First-principles data

According to HSE06 hybrid DFT, cubic MgNiPdSc (space group F4̄3m) has a V/N of 16.0 Å3/atom.